First-principles data

With r2SCAN, we obtain for the (001) facet of orthorhombic SrAg₂Hg (space group Cmcm) (15.1 Å film) a work function of 3.64 eV.
With PBEsol, we obtain for the (100) facet of tetragonal SrCu₂Sb₂ (space group P4/nmm) (4.5 Å film) a work function of 3.89 eV.
Calculations on the (0001) facet of trigonal Fe₂Ni (space group P-3m1) (9.8 Å film) with PBE yield a surface energy of 2.18 J m-2.
Calculations on tetragonal Co₂ZrSi₂ (space group I4/mmm) with PET-OMat-S (machine-learned potential) yield an E_form of -0.80 eV/atom.